{"formula": "OH-terminated GaN(0001) with H₂O replacing OH on one in four of the top Ga atoms", "case": "surface N atom (bonded to 4 Ga; 2.5 Å below the surface's top heavy atom; one of 12 alike)", "xc": "r2SCAN ΔSCF on r2SCAN+rVV10 geometries", "remark": "its lab check passed, but had no case like this; the slab has an unscreened polarization field; the surface is metastable, as it has a lower form; the slab's own field lowers the top's lines by roughly 0.2 eV against the substrate's", "N 1s BE shift from the substrate signal [eV]": 0.02, "N 1s core-level shift excluding final-state screening, relative to the same line of the substrate [eV]": -0.17}
{"formula": "reaction PHF₂⁺(g) → PHF⁺(g) + F(g)", "xc": "ωB97M-V//ωB97X-D3(BJ)", "remark": "not checked against measurements", "D(0 K) [eV]": 4.12}
{"formula": "CaNiGa2", "sg": "Cmcm", "case": "r2SCAN structure, axes a < c < b", "xc": "LAK + Boltzmann transport with a constant relaxation time", "remark": "the same calculation in r2SCAN missed its lab check on Hall coefficients for a constant mean free path", "ordinary Hall effect (OHE) coefficient in a weak a-axis magnetic field at 295 K (negative for electrons) [×10⁻¹⁰ m³/C]": 0.017, "low-field Hall coefficient R_0 for H ∥ b at T = 295 K [×10⁻¹⁰ m³/C]": 2.69, "ordinary weak-field Hall coefficient at 295 K with the field along the c axis (negative for electron-like carriers) [×10⁻¹⁰ m³/C]": -0.320, "ordinary Hall coefficient R_0 in the weak-field limit at 295 K, averaged over directions (negative for electron-like carriers) [×10⁻¹⁰ m³/C]": 0.795}
{"formula": "dissociative electron capture by gaseous CF₃NO to give CF₂NO⁻ and atomic fluorine", "case": "parent molecule: trifluoronitrosomethane", "xc": "CCSD(T)//ωB97X-D3(BJ)", "remark": "not checked against measurements", "thermodynamic threshold (T = 0 K) [eV]": 2.28}
{"formula": "amorphous In₂O₃", "case": "O atom (bonded to 3 In; 3.28 Å from the defect) at an O vacancy (charge 0; the missing O was bonded to 4 In; nearest metals In at 1.6 Å, In at 2.1 Å, In at 2.1 Å and In at 2.7 Å)", "xc": "HSE06 on r2SCAN geometries", "remark": "such values missed their lab check; a learned potential made the glass; it may ionize in a larger cell", "¹⁷O QCC (C_Q) [MHz]": 5.82}
{"formula": "diamond cubic Si", "sg": "Fd3̄m, No. 227", "case": "complex formed by nitrogen at a substitutional site and an interstitial oxygen atom, charge 0, spin 1/2, about C1 symmetry, nucleus: Si with 4 Si at 2.35 to 2.36 Å, 5.84 Å from the atom with the most spin", "xc": "HSE06", "remark": "the isotropic part lacks core polarization", "²⁹Si A-tensor principal component of least magnitude [MHz]": -16.5, "intermediate-magnitude principal value of the ²⁹Si hyperfine tensor [MHz]": -17.1, "largest-magnitude principal value of the ²⁹Si hyperfine tensor [MHz]": -23.0}
{"formula": "the gas-phase dissociative ionization e⁻ + ScCl2(OiPr) → ScCl2⁺ + OiPr + 2 e⁻", "xc": "PBE0-D3(BJ)//ωB97X-D3(BJ)", "remark": "not checked against measurements", "thermodynamic threshold (T = 0 K) [eV]": 12.09}
{"formula": "a-As₂Se₃", "case": "reaction As-As + H2O → As-OH + H-As of one molecule with one As-As bond, at one 2.57 Å bond picked for a low transition state and for a low product, with the attacked As bonded to 2 Se and 1 As, and the leaving As to 2 Se and 1 As at angles of 97° and 98° to the bond", "xc": "r2SCAN+rVV10", "remark": "not checked against measurements; a learned potential made the glass", "relative energy ΔE of the reactant complex (free gas + empty glass = 0) [eV]": -0.36}
{"formula": "Ru(CO)₃⁺ + N₂ + 2e⁻ channel in electron ionization of gas-phase Ru(CO)₃(N₂)", "xc": "B2GP-PLYP-D3(BJ)//ωB97X-D3(BJ)", "remark": "not checked against measurements", "thermodynamic threshold (T = 0 K) [eV]": 8.76}
{"formula": "Ru(CO)₅ adsorbate on Ru/Si-terminated RuSi(110) in the CsCl structure", "xc": "rev-vdW-DF2", "remark": "this method missed its lab check", "adsorption energy ΔE_ads (exothermic negative) [eV]": -2.03, "energy of formation from Ru(s), CH₄(g), H₂O(g) and H₂(g) [eV]": 8.31}
{"formula": "the gas-phase reaction YBr → Y + Br", "xc": "r2SCAN-D4//PBE0-D3(BJ)", "remark": "not checked against measurements", "BDE_298 [kJ/mol]": 442.3}
{"formula": "p(2×2)-O/Ir(111) (0.25 ML, fcc hollow)", "case": "intact adsorbed aniline, coverage 0.98 per nm²", "xc": "r2SCAN on r2SCAN+rVV10 geometries", "remark": "a bond of the surface opens", "surface work function in the presence of the adsorbate [eV]": 4.12}